Simulation summary

LAK on r2SCAN geometries gives a Ga atom (neighbours O at 1.85, 1.86, 1.99, 2.02 and 2.05 Å; nearest metal Ga at 2.72 Å; 2.43 Å from the defect) at an O vacancy (charge +1; the missing O was bonded to 2 Ga and 1 Zn; nearest metals Ga at 1.9 Å, Zn at 2.3 Å, Ga at 2.4 Å, Ga at 2.9 Å and Ga at 3.3 Å) in amorphous ternary oxide containing gallium and zinc in a mole ratio of 2 to 1 (remark: a learned potential made the glass; this form is never the stable one in HSE06) a net s spin on the atom (in its PAW sphere) of 0.002 electrons, a net p spin on the atom (in its PAW sphere) of 0.002 electrons and a net d spin on the atom (in its PAW sphere) of 0.002 electrons.
r2SCAN meta-GGA gives Ta at the Σ3(112)[1-10] symmetric tilt GB in fcc Cu (substituting for Cu, 6.39 solute atoms per nm²) (remark: the solute changed the boundary's structure) a shortest Ta-Ta distance of 2.53 Å, a shortest Ta-Cu distance of 2.60 Å, a Bader charge of the Ta solute of 0.86 e and an expansion normal to the boundary, relative to the clean one of 0.29 Å.